First-principles data

Task: estimate the PET-OMat-S (machine-learned potential) result for rhombohedral RuZrWN2 (R3m).
Answer: lowest zone-center optical phonon frequency (negative if imaginary) 61.71 cm⁻¹

Task: estimate the HSE06 result for tetragonal VNi7Ge2 (I4/mmm) (6 GPa).
Answer: density of states within about 0.2 eV of the Fermi energy 0.272 states/eV per atom

Q: What does SevenNet-l3i5 (machine-learned potential) give for Ba2HfBiO6 (R-3)?
A: The heat of formation is -2.55 eV atom⁻¹.

Task: estimate the PET-OMAD-S (machine-learned potential) result for orthorhombic La3Rh4Ga4 (Immm) (remark: doubtful: it relaxed to a cell whose proportions differ from the given one's by over 8%).
Answer: lowest zone-center optical phonon frequency (negative if imaginary) -38.63 cm⁻¹

Q: What does vdW-DF2 give for trigonal RbNaRuF6 (P312)?
A: The heat of formation is -2.57 eV atom⁻¹.

Task: estimate the PBEsol result for monoclinic YTiTa2O8 (P2).
Answer: heat of formation -3.11 eV atom⁻¹

Task: estimate the PBEsol result for hexagonal ScLuZr6 (P-6m2).
Answer: mean atomic volume 23.0 Å^3/atom

Q: What does PBEsol give for rhombohedral Co2CrGaO6 (R3)?
A: The lowest photon energy hν with α ≥ 10 μm⁻¹ is 0.675 eV, the R at 589 nm is 40.80 %, the index of refraction n for 589 nm light is 2.116, the optical constant k at λ = 589 nm is 2.142, the index of refraction n for 193 nm light is 1.803 and the optical constant k at λ = 193 nm is 1.409.